Formula	Case	Theory	Remark	Total-energy change on adsorption per H2O added to the pristine slab (negative if stabilizing) [eV]
a free-standing (101) film of 8 cation layers cut from polar orthorhombic (Pca21) HfO2	polar axis c, with 1 H2O taken up on each face per 36 Å² cell	r²SCAN+rVV10	this method missed its lab check; includes the effect of the field from its faces' net charge; it may have no barrier to the lower form; only metastable	-2.561